Simulation summary

DFT (r2SCAN) predicts that interstitial O2 in a-InGaZnO with In:Ga:Zn = 4:1:1 (at the edge of a void, settling at charge 0 as a triplet O2 molecule attached by a 2.33 Å O–Zn bond, the remaining O having zero metal coordination) (remark: a learned potential made the glass; not checked against measurements, and a related check on crystals missed; one site in one model) has a transition level below conduction band (0/-2) of 0.19 eV, a transition level below conduction band (0/-1) of 0.13 eV and a transition level below conduction band (-1/-2) of 0.26 eV. rev-vdW-DF2 predicts that Al(C2H5)3Cl adsorbed on Al-terminated Al3Ti(110) has a shortest bond from adsorbate C to surface Al of 2.55 Å, a shortest bond from adsorbate Cl to surface Al of 2.36 Å, a longest Al-C bond length within the adsorbate of 2.03 Å, a longest C-C bond length within the adsorbate of 1.54 Å and a Al-Cl bond length within the adsorbate of 2.40 Å. r2SCAN+rVV10 predicts that tetragonal (P42/nmc) Hf0.5Zr0.5O2 with Ho on 6.25% of the cation sites and compensating vacancies on 1.56% of the O sites (stress-free, one quasi-random Hf15Zr15Ho2O63 cell) has an effective coordination number of O of 3.4 and a mean bond length of O of 2.158 Å. r2SCAN+rVV10 predicts that the reaction SiH4(g) + H* → SiH3* + H2(g) (exchange with a surface group; the molecule's Si atom gives one of its own H atoms to the leaving group, and takes the surface's) at a surface Si atom at a step's edge on 4H-SiC(000-1) with bilayer steps and an adsorbed H layer (2.62 nm² simulation cell) (remark: not checked against measurements) has an activation barrier (from the adsorbed state) of 2.32 eV, a transition-state energy (relative to the separated reactants) of 2.13 eV, a reverse barrier (from the adsorbed products) of 1.93 eV and an overall barrier (largest rise from any state to a later one, desorption included) of 2.32 eV. ωB97M(2)//PBE0-D3(BJ) predicts that the gas-phase reaction Ti(vinyl)(NMe2)3 → TiH(NMe2)3 + C2H2 (remark: not checked against measurements) has an activation enthalpy at 298 K (one step) of 198.0 kJ/mol. RPBE//rev-vdW-DF2 gives the reaction Al(CH2CHCH2)Cl* → Al(CH2CHCH2)* + Cl* on Al/Rh-terminated RhAl(110) an activation barrier from the adsorbed reactant of 0.48 eV. ωB97X-D3(BJ) predicts that gaseous ReCl3⁻ (sextet, anion of: rhenium trichloride) (remark: a ground state's spin is unsure; the ion may have a lower form) has a harmonic wavenumber (mode 1 of 6 in ascending order) of 70 cm-1, a harmonic wavenumber (mode 2 of 6 in ascending order) of 71 cm-1, a harmonic wavenumber (mode 3 of 6 in ascending order) of 86 cm-1, a harmonic wavenumber (mode 4 of 6 in ascending order) of 261 cm-1, a harmonic wavenumber (mode 5 of 6 in ascending order) of 318 cm-1 and a harmonic wavenumber (mode 6 of 6 in ascending order) of 330 cm-1. rev-vdW-DF2 gives Ti(CH3CH(CH3)O)3(CH3C(CH3)O) adsorbed on Al-terminated γ-TiAl(110) a shortest bond from adsorbate Ti to surface Ti of 2.78 Å, a shortest bond from adsorbate Ti to surface Al of 2.79 Å, a shortest bond from adsorbate O to surface Al of 1.87 Å, a shortest bond from adsorbate C to surface Al of 2.13 Å, a longest C-C bond length within the adsorbate of 1.52 Å and a longest Ti-O bond length within the adsorbate of 2.08 Å. scalar-relativistic r2SCAN gives a neutral Sc atom interacting with a neutral Tc atom in vacuum (pair energy minus the sum of the isolated-atom energies, lowest state found) (remark: not checked against measurements) an interaction energy (0.25 Å apart) of 9419.5 eV, an interaction energy (0.3 Å apart) of 6270.7 eV, an interaction energy (0.35 Å apart) of 4245.1 eV, an interaction energy (0.4 Å apart) of 2944.4 eV, an interaction energy (0.45 Å apart) of 2114.8 eV and an interaction energy (0.5 Å apart) of 1556.4 eV. optB88-vdW//rev-vdW-DF2 gives MoOI adsorbed on Mo(111) (remark: the same calculation in rev-vdW-DF2 missed its lab check) an adsorption energy (negative if bound) of -7.17 eV and a formation energy (against Mo(s), HI(g), H2O(g) and H2(g)) of -4.01 eV. harmonic transition-state theory on optB88-vdW//rev-vdW-DF2 gives the surface reaction COOH_ads → CO_ads + OH_ads on C54 TiSi2(111), Si termination (remark: the same calculation in rev-vdW-DF2 missed its lab check on barriers) a log10 of the forward rate constant in s⁻¹ (200 °C) of 8.0, a log10 of the forward rate constant in s⁻¹ (300 °C) of 9.1, a log10 of the forward rate constant in s⁻¹ (400 °C) of 9.8 and a log10 of the backward rate constant in s⁻¹ (300 °C, per site at unit coverages) of -2.6. HSE06 on r2SCAN geometries predicts that an H atom (neighbours Zn at 1.71 Å (which has 5 O), Zn at 1.72 Å (4 O); nearest O at 2.49 and 2.55 Å) at an O vacancy holding two H (charge 0; as two H on metals; the missing O was bonded to 2 In and 2 Zn; nearest metals Zn at 1.9 Å, In at 2.1 Å, In at 2.2 Å, Zn at 3.0 Å and Zn at 3.3 Å) in amorphous In-Zn-O with In:Zn = 1:2 (remark: such values missed their lab check, which had only other elements; a learned potential made the glass; the sign means little, as η is near 1) has a quadrupole coupling C_Q of ²H of 0.037 MHz and a field-gradient asymmetry η of 0.98.